[MACE-MPA-0 (machine-learned potential)] Co2NiCu (space group Imm2), +3.6% shear strain between [100] and [010]: strain energy E_s = 2.876 meV atom⁻¹, shearing stress (τ) = 2.278 GPa